AgSbTe (space group C2/m)
functional: HSEsol+SOC
remark: doubtful: this method may have relaxed the cell to another structure than the given one
density of states within about 0.4 eV of the Fermi level: 0.150 states/eV per atom

Zr2Ti2VN5 (space group I4mm)
functional: HSE06
remark: doubtful: it includes the strain energy of another functional's geometry
formation energy: -1.6 eV/atom

Ta2Ru3 (space group I4/mmm), neutral ruthenium vacancy (V_{Ru}) (next to 6 Ru and 8 Ta), supercell size: 25 atoms, chemical potential limit: Ru-rich
functional: OFR2
remark: doubtful: it includes the strain energy of another functional's geometry
formation energy: 1.8 eV

Sc3SeS2 (space group Immm), (100) surface, 5.5 Å film
functional: HSE12s
density of states within about 0.2 eV of the Fermi level: 0.508 states/eV per atom

GeSiO4 (space group P21/c), (001) surface, 4.7 Å film
functional: HSE06@PBE
electron affinity: 3.2 eV

InAl5Sb6 (space group P3m1), substitutional lead on the indium site (Pb_{In}), 1 out of 4
functional: LDA
remark: doubtful: it includes the strain energy of another functional's geometry
substitution energy: 1.1 eV

Mg3Y3IrAgCu (space group P3), neutral Ir-on-Mg antisite, 27-atom cell, from the pure elements
functional: HSE06
remark: doubtful: it includes the strain energy of another functional's geometry
formation energy: -0.4 eV

15R-SiC, substitutional molybdenum on the silicon site (Mo_{Si}) (site 5 of 5), x_Mo = 20%
functional: r2SCAN
lattice constant a: 3.091 Å
lattice constant c: 39.29 Å
mean distance from the doped site to its 4 nearest neighbours: 2.037 Å
change in volume per atom: 4.928 %

Cu2AgAuGa4O8 (space group C2/m)
functional: MACE-MPA-0 (machine-learned potential)
shear modulus (Hill average): 46.88 GPa
Young's modulus (Hill average): 125.2 GPa
highest zone-centre vibration of the computed cell: 599.0 cm⁻¹
energy of mixing from AgAu3Ga4O8 and Cu3AgGa4O8 in the R-3m structure: 5.323 meV/atom
Poisson's ratio (Hill average): 0.335
longitudinal speed of sound in a polycrystal: 5.112 km/s

CaMgIn (space group P4/nmm), (100) surface, 17.8 Å film
functional: LDA
calculated band gap: 0.0 eV

CoMg3In (space group P4/mmm)
functional: PBEsol
volume: 22 Å³/atom

ZnHg3S4 (space group P63mc)
functional: Stillinger-Weber (force field)
bulk modulus: 68 GPa